First-principles data

Compound & Space group & Case & Theory & Lithium uptake in atoms per formula unit \\
\hline
Ni2TiSi2O8 & Pc & element: Li & the filling of voids (a learned potential's choice of filling) & 1 \\
GeSi$_7$ & P$\bar{4}$3m & element: Li & the filling of voids (r2SCAN) & 4 \\